Simulation summary

With r²SCAN+D3(BJ), we obtain for a two-dimensional (2D) nanosheet of Se8 Sn3 Ta1 [C2/m] (1 layer) a work function Φ of 5.61 eV. With LDA, we obtain for a sheet of In2GaAlSe6 [Cm] (2 layers) (remark: doubtful) an ionization potential (IP) of 5.54 eV. Calculations on the (010) surface of Hg4 S2 Se1 Te1 [Cm] (6.5 Å film) with LDA yield an ionization potential (IP) of 5.37 eV. Calculations on the (010) surface of C54 titanium disilicide (10.2 Å film) with GGA-PBEsol yield an average nearest-neighbor distance ⟨d_NN⟩ of 2.508 Å, a film thickness (nucleus to nucleus) of 9.256 Å and a minimum nearest-neighbour distance of 2.484 Å. Calculations on a neutral C vacancy (next to 6 Zr) in HfZrC2 [R-3m] (32-atom cell) with GGA-PBEsol yield an average DOS within approximately ±0.4 eV of the Fermi level of 0.204 states/eV per atom. With PET-OMat-S (machine-learned potential), we obtain for Pt3Pd3SiGe2 [P-6] a heat of formation of -0.56 eV per atom. Calculations on a silicon substitutional on antimony (next to 3 Se and 3 Te) in Sb2 Se1 Te2 [R3m] (1 in 14) with PBE+D3(BJ) (remark: doubtful) yield a substitution energy E_sub of 0.72 eV. With LDA, we obtain for a (110) film of CoFe (about 12 Å thick) an average DOS within approximately ±0.2 eV of the Fermi level of 0.845 states/eV per atom, a spin polarization near the Fermi level of -56.50 % and a maximum local spin moment of 2.695 Bohr magnetons. With SevenNet-l3i5+D3(BJ) (machine-learned potential), we obtain for Ge1 In2 O7 Si1 [Cm] a K_0 of 129 GPa. With PBEsol+D3(BJ), we obtain for a lead substitutional on indium in Al3 Ga1 In1 N5 [R3m] (1 in 4) (remark: doubtful: the moment doesn't fit the electron count, so bands are partly filled on this k-mesh) a net μ_spin per cell of 0.875 Bohr magnetons and a maximum local spin moment of 0.263 Bohr magnetons. With MACE-MPA-0+D3(BJ) (machine-learned potential), we obtain for a neutral sulfur-on-molybdenum antisite in Mo1 S4 W1 [P-3m1] (48-atom cell, from the pure elements) a defect formation energy of 5.34 eV. Calculations on a two-dimensional (2D) nanosheet of Bi1 Sb1 Te3 [R3m] (3 layers) with PBE+D3 (remark: doubtful) yield an ionization potential (IP) of 4.60 eV.